r2SCAN meta-GGA run on orthorhombic Sr2Ga2O5 (space group #61) finished: crystallographic density Dx = 5.08 g/cm3, E_compound − E_competing phases = -1 meV/atom, E_coh = 5.20 eV per atom